β-Si3N4(0001) with 6.0 NH2 and 6.0 NH per nm², surface N atom (bonded to H and Si, and to Si of the adsorbate; donating an H bond to N; level with the adsorbate-free surface's top heavy atom) beside the adsorbed product of the step N-H* + SiI4 → N-SiI3* + HI, coverage 0.67 per nm² | r2SCAN ΔSCF on r2SCAN+rVV10 geometries (remark: its lab check passed, but had no case like this; the product may have lower forms) | N 1s core-level binding energy (CLBE, from the surface's pre-adsorption vacuum level, aligned to one measured peak) 401.63 eV | ΔBE(N 1s) vs. the substrate peak 1.21 eV | N 1s core-level shift excluding final-state screening, relative to the same line of the substrate 1.12 eV | final-state contribution to the N 1s core-level shift relative to the substrate peak 0.09 eV